IrZn₂Ge (space group P6₃/mmc, no. 194), (0001)-oriented surface, 4.1 Å thin film | HISS (remark: doubtful) | work function 3.46 eV
Ti5TaCo4 (space group P4/mmm) | EAM (force field) | wavenumber of the lowest-lying optical phonon at the Brillouin zone centre (negative if imaginary) 65.85 cm-1
ScPt₆Al (space group P4/mmm, no. 123), neutral interstitial B atom (Bᵢ), 32-atom simulation cell | r²SCAN+SOC | mean density of states in a window of roughly ±0.4 eV centred on E_F 0.470 states/eV per atom
InAl₂As₃ (space group Cmc2₁, no. 36), (1 0 0)-oriented surface, 12.3 Å thin film | GGA-PBEsol | ionisation energy 5.38 eV
Pb₆S₂SeTe₃ (space group C2/m, no. 12), neutral antisite Pb on the S sublattice (Pb_S), 36-atom simulation cell | r²SCAN | mean outward NN displacement Δr around the defect 0.132 Å | greatest distance moved by any host atom 0.194 Å
Sn₃S₄Se₂ (space group R3, no. 146), nanosheet, 3-layer | HISS | electron effective mass 0.34 mₑ
Mg₂Ge₂PAs₃ (space group C2, no. 5) | PBEsol+D3 | cell volume per atom 23.9 Å³ per atom
MgGeAs2 (space group I-42d), Ti substituting for Mg, 1 in 8 | evGW@r²SCAN | calculated energy gap between occupied and unoccupied states 0.392 eV